Simulation summary

Task: estimate the PBEsol+D3(BJ) result for La₂Al₃Si (Pmm2).
Answer: atomic volume 23 Å3/atom

Task: estimate the HSE06 hybrid DFT result for ordered Sn₀.₄Si₀.₃Ge₀.₃ (Cm).
Answer: atomic volume 26 Å3/atom

Task: estimate the WC result for ordered PbS₀.₅Se₀.₅ (P4̄m2).
Answer: atomic volume 37 Å3/atom

Task: estimate the PET-OMat-S (machine-learned potential) result for Ti₂MoRu (Fm3̄m).
Answer: atomic volume 15 Å3/atom